Compound  Case  Functional  Remark  Shortest bond length Hf-O [Å]  Longest bond length Hf-O [Å]  Bond length Hf-O (to the adsorbate) [Å]
bare a-HfO2 surface  surface Hf atom (bonded to 5 O, and to O of the adsorbate; 1.9 Å below the adsorbate-free surface's top heavy atom) beside reacted H2O (split into OH (on Hf) and H (on O)), coverage 0.84 per nm²  r2SCAN+rVV10  one small patch, and a learned potential made the glass; other products may be lower  1.98  2.24  2.02